DFT results

According to PBEsol on HSE06 geometries, interstitial Ta in β-silicon nitride (charge +1, spin 1, about S6 symmetry, nucleus: N with 3 Si at 1.73 to 1.74 Å, 3.29 Å from the atom with the most spin, mean of 6 alike) has an isotropic ¹⁴N hyperfine coupling a of 2.01 MHz, an axial ¹⁴N hyperfine coupling b (A∥ = a + 2b) of 0.49 MHz, a quadrupole coupling eQVzz/h of ¹⁴N of -2.14 MHz and a net spin on the atom (in its Voronoi cell) of 0.031 electrons.

At the hybrid DFT (HSE06) level, a Ge substitutional on N in hexagonal gallium nitride (charge +2, spin 3/2, about C3v symmetry, nucleus: N with 4 Ga at 1.90 to 1.97 Å, 3.25 Å from the atom with the most spin, mean of 6 alike) shows an isotropic ¹⁴N hyperfine coupling a of 3.37 MHz, an axial ¹⁴N hyperfine coupling b (A∥ = a + 2b) of 1.52 MHz, a quadrupole coupling eQVzz/h of ¹⁴N of 0.45 MHz, a field-gradient asymmetry η of 0.56, a net spin on the atom (in its Voronoi cell) of 0.082 electrons and a net s spin on the atom (in its PAW sphere) of 0.004 electrons.